First-principles data

PBEsol+DMFT at 600 K with a fixed double counting, paramagnetic predicts that CoSe4Ti2 [C2/m] (double counting: fixed, kelvin: 600) has a DMFT-calculated electronic gap of the paramagnet of 0.0 eV, a largest persistent on-site moment along one axis in the paramagnetic DMFT solution of 1.6 μB and a largest DMFT instantaneous on-site magnetic moment (z component) of 1.82 μB.
hybrid DFT (HSE06) predicts that K2CaH4 [I4/mmm] has a calculated smallest valence-to-conduction band separation at the same k-point of 4.63 eV.
hybrid DFT (HSE06) gives As4In2Sr3 [Pnnm] a calculated smallest valence-to-conduction band separation at the same k-point of 0.79 eV.
r2SCAN+rVV10 predicts that CrVP2S6 [C2] has a calculated band gap Eg of 0.6 eV.
DFT (r2SCAN) gives GdGeIr2Si [I4mm] a formation energy of -1.0 eV atom⁻¹.
r2SCAN+rVV10 gives RbNi4O8 [C2/m] a density of 4.13 g/cm^3, an energy above the convex hull of competing phases of 7 meV per atom, a cohesive energy Ec of 4.48 eV atom⁻¹ and a N(EF) of 0.22 per eV per atom.
DFT (LDA) predicts that La2S2Se [P-3m1] (compare: structure) has a V0 (LDA) of 26.21 Å³ per atom and an E_f (LDA) of -2.171 eV atom⁻¹.
r2SCAN+U gives Ba2Cr2Fe4O11 [R-3c] an average volume per atom of 14 Å³ per atom.